Calculated properties

Q: What does r2SCAN meta-GGA give for Cu7Sn (Fm-3m)?
A: The plasma energy is 6.44 eV, the rms Fermi velocity ⟨v_F²⟩^(1/2) is 9.01 ×10⁵ m/s and the ρ_0 × λ is 11.4 ×10⁻¹⁶ Ω m².

Q: What does r2SCAN meta-GGA give for Cs3SrCa2F9 (P-3m1, #164)?
A: The conduction-band effective mass is 0.47 m_0.